DFT results

When FeMg2TeO6 (P1, No. 1) is calculated with r²SCAN+U, the mean Bader charge on magnesium atoms is 1.76 e, the mean Bader charge on iron atoms is 1.50 e, the mean Bader charge on tellurium atoms is 3.39 e and the mean Bader charge on oxygen atoms is -1.40 e.
We ran r²SCAN on Gd2OS2 (P2_1/c, No. 14) and found that its maximum local spin magnetic moment μ_spin within a sphere is 6.86 μB and its relative energy of the lowest-lying non-altermagnetic spin structure (lowest altermagnet taken as zero) is -0.2 meV per magnetic atom.
We ran r²SCAN on NdMnPO (P4/nmm) and found that its m_e* (∥ ab) is 2.8 m_e and its electron effective mass along the c axis is 43 m_e.
When RuAgO3 (R-3, No. 148) is calculated with r²SCAN, the V/N is 13 Å³/atom.